Crystal; Symmetry; Method; Result
SrRhCuSb2; P4/nmm; r2SCAN; "plasma frequency 3.84 eV; rms Fermi velocity 4.69 ×10⁵ m/s; resistivity times mean free path 17.5 ×10⁻¹⁶ Ω m²; lowest plasma frequency 1.56 eV; highest plasma frequency 4.57 eV; resistivity times mean free path along best axis 12.5 ×10⁻¹⁶ Ω m²"
Ba4Ga5; P6_3/mmc; r2SCAN; "wavelength (dip in reflectance) 480 nm; reflectance (dip in reflectance) 47 %"
Cr3NiRh4; I4/mmm; r2SCAN; states at the Fermi level 1.09 per eV per atom
Ba3Ni4Ga4; I-43m; r2SCAN; "absorption of a small sphere in water (400 to 700 nm) 21 μm²/μm³; absorption of a small sphere in water (700 to 1350 nm) 6.3 μm²/μm³"
HfTiP2; P-3m1; r2SCAN; "quadrupole coupling size (Ti) 10.8 MHz; highest NQR line (Ti) 2.31 MHz"
FeCo4Ir; P4/mmm; r2SCAN; "resistivity times mean free path along worst axis 12.6 ×10⁻¹⁶ Ω m²; spin polarisation of current 46 %"
Ba2OF2; Ibam; r2SCAN; "electrons per atom (filled shells, Ba 5p) 5.9; band centre from the valence band top (filled shells, Ba 5p) -10.59 eV; electrons per atom (filled shells, O 2p) 5.5; band centre from the valence band top (filled shells, O 2p) -0.25 eV; electrons per atom (filled shells, F 2p) 5.8; band centre from the valence band top (filled shells, F 2p) -3.29 eV"
LiBa4Y2Cu5O14; Fmm2; r2SCAN; spin polarisation of current 2 %